When a neutral barium monovacancy in melilite-type FeBa2Ge2O7 (cell size N_atoms = 48) is calculated with r2SCAN, the average nearest-neighbor outward relaxation at the defect site is 0.223 Å and the largest displacement magnitude among host-lattice atoms is 0.362 Å. When a neutral hydrogen interstitial defect in GaCuZrGe (space group P4/nmm, No. 129) (32-atom supercell, elemental reference states) is calculated with optPBE-vdW (remark: doubtful: it includes the strain energy of another functional's geometry), the E_f is 0.37 eV. When a neutral nitrogen interstitial defect in In2Ba4O (space group P2_1/m, No. 11) (28-atom supercell, elemental reference states) is calculated with PBEsol, the E_f is -0.77 eV. When SnGeO3 (space group P2_1/c, No. 14) is calculated with rVV10, the frequency of the lowest Γ-point optical mode (negative values denote imaginary frequencies) is 45.13 1/cm.